lead rhenium oxide Pb₅Re₂O₁₂ (P-1)
functional: r2SCAN+rVV10
heat of formation: -1.52 eV atom⁻¹